NiP<sub>2</sub>Si (P-4m2), neutral Ni vacancy, 32-atom cell / MS1 / DOS within ~0.4 eV of E<sub>F</sub>: 0.395 states/eV per atom
NaLaTl2I6 (R3) / PBEsol / E<sub>f</sub>: -1.26 eV/atom
Rb2RhF6 (P-3m1), neutral Li interstitial, 27-atom cell, from the pure elements / AM05 (remark: doubtful: it includes the strain energy of another functional's geometry) / defect formation enthalpy ΔH<sub>f</sub>: -3.74 eV
Pt<sub>4</sub>Ta (100) surface (I4/m), 12.5 Å film / EAM (force field) / surface energy: 2.34 J/m^2
AgPd<sub>2</sub>Y<sub>4</sub> (R-3m), In-for-Pd substitution, 1 in 8 / HSE06 / DOS within ~0.4 eV of E<sub>F</sub>: 0.601 states/eV per atom
Nb8Au (I4/mmm), (100) surface, 4.8 Å film / PBEsol / surface energy: 2.88 J/m^2
Rb2Sn2O3 (R-3m), neutral Sn vacancy, 28-atom cell / PBEsol (remark: doubtful: the moment doesn't fit the electron count, so bands are partly filled on this k-mesh) / cell spin magnetic moment: 0.601 μ_B / largest atomic spin magnetic moment: 0.042 μ_B
Co<sub>7</sub>Ge<sub>6</sub>Zr<sub>4</sub> (Im-3m), Ag-for-Zr substitution, 1 in 8 / vdW-DF-C09 / DOS within ~0.4 eV of E<sub>F</sub>: 0.524 states/eV per atom
La2Pd4P3 (I-4m2), (100) surface, 6.2 Å film / mBEEF (remark: doubtful: it includes the strain energy of another functional's geometry) / surface energy: 1.23 J/m^2
MgAu6Ag (P-6m2), neutral Au vacancy (site 2 of 2), 24-atom cell / PBEsol / DOS within ~0.4 eV of E<sub>F</sub>: 0.279 states/eV per atom
CsRb4I5 (Immm), (100) surface, 7.8 Å film / HISS+SOC (remark: doubtful: it includes the strain energy of another functional's geometry) / surface energy: 0.17 J/m^2
AgMgSc<sub>4</sub>Zn<sub>2</sub> (11-20) surface (R-3m), 9.6 Å film / PBEsol / DOS within ~0.2 eV of E<sub>F</sub>: 1.118 states/eV per atom
Ni<sub>5</sub>Sb<sub>2</sub> (P-1), Bi-for-Sb substitution (10-fold site), 1 in 8 / rev-vdW-DF2 (remark: doubtful: it includes the strain energy of another functional's geometry) / substitution energy: 1.12 eV
AlCdCuS<sub>3</sub> (010) surface (Cm), 3.8 Å film / r2SCAN+D3(BJ)-ATM / ionization energy: 5.45 eV
CoRuV<sub>6</sub> (Pm-3), Ir-for-Co substitution, 1 in 4 / LDA (VWN) / DOS within ~0.4 eV of E<sub>F</sub>: 0.919 states/eV per atom
InN<sub>2</sub>Sc (Pmmm), neutral N vacancy (next to 2 In and 4 Sc), 24-atom cell, from the pure elements / LDA (remark: doubtful: it includes the strain energy of another functional's geometry) / defect formation enthalpy ΔH<sub>f</sub>: 3.16 eV
As<sub>3</sub>TeY<sub>4</sub> (Pmmm), neutral Y vacancy (site 2 of 3), 32-atom cell / r2SCAN / DOS within ~0.4 eV of E<sub>F</sub>: 0.143 states/eV per atom
HfO<sub>8</sub>SnZn<sub>4</sub> (P2/m), neutral O vacancy (next to 2 Hf and 2 Zn), 28-atom cell, from the pure elements / PBEsol / defect formation enthalpy ΔH<sub>f</sub>: 5.15 eV
AsPd<sub>8</sub>Zn<sub>2</sub> (001) surface (Immm), 19.7 Å film / r2SCAN / vacuum work function: 4.91 eV
Ca<sub>4</sub>GaSb (P4/mmm), neutral Sb vacancy, 24-atom cell / PBEsol / DOS within ~0.4 eV of E<sub>F</sub>: 0.503 states/eV per atom
In<sub>2</sub>Se<sub>5</sub> (100) surface (I4/m), 10.9 Å film / HSE06 / calculated minimum direct energy gap: 2.264 eV
Ag<sub>2</sub>Ge<sub>3</sub>SiSn<sub>2</sub>Te<sub>8</sub> (C2/m) / PBEsol / E<sub>f</sub>: -0.09 eV/atom
AgPrSb<sub>2</sub> (P4/nmm) / r2SCAN / cell volume per atom: 26.0 Å³/atom
HfSe<sub>6</sub>Sn<sub>2</sub> (P-31m), freestanding sheet, 1 layer / HSE06+D3 / calculated minimum direct energy gap: 1.452 eV
BiSF (P3m1) / rev-vdW-DF2 / E<sub>f</sub>: -1.34 eV/atom
γ-manganese dioxide (001) surface (C2/m), 6.0 Å film / r2SCAN+rVV10 (remark: not the ground state) / electron affinity χ: 6.95 eV [expt.: MnO2 (β, P42/mnm): electron affinity 5.29 eV (pyrolytic, high vacuum after heat treatment)]
CaY2O2 (I4/mmm), (100) surface, 7.8 Å film / r2SCAN / vacuum work function: 2.73 eV
AuCuPdSn<sub>2</sub> (11-20) surface (P3m1), 8.8 Å film / PBEsol / DOS within ~0.2 eV of E<sub>F</sub>: 0.397 states/eV per atom
HfS<sub>6</sub>VZr (Cm), freestanding sheet, 2 layers / r2SCAN+D3(BJ) / cleaving energy: 0.38 J/m^2
As<sub>3</sub>SbSe<sub>2</sub>Te<sub>4</sub> (Cm) / HSE06+D3 (remark: doubtful: the cell's symmetry or starting geometry may have kept it from a lower structure) / calculated E<sub>g</sub>: 0.47 eV
AuCa<sub>3</sub>Pd<sub>2</sub> (Cmmm), neutral interstitial C, 24-atom cell / TM / DOS within ~0.4 eV of E<sub>F</sub>: 0.432 states/eV per atom
CrZn<sub>6</sub> (I4/mmm), In-for-Zn substitution (site 1 of 2), 1 in 24 / PBEsol+DMFT / largest paramagnetic-state d-shell local moment at long times: 0.877 μ_B / max. instantaneous d moment: 2.200 μ_B